Simulation summary

| compound | symmetry | functional | remark | percent change in lattice parameter a per 1% change in volume | relative change in lattice constant b (%) for a volume expansion of 1% | axial strain ε<sub>c</sub> (%) at a volume strain of 1% |
|---|---|---|---|---|---|---|
| La<sub>3</sub>Ru | No. 62 | r2SCAN meta-GGA | - | 0.26 | 0.34 | 0.39 |
| La<sub>3</sub>Ru<sub>8</sub>B<sub>6</sub> | No. 69 | r2SCAN meta-GGA | In frozen waves, with the same functional and other k-points, the mode nearest to the one at 38i cm⁻¹ lies at 5, so that frequency is doubtful | 0.33 | 0.35 | 0.32 |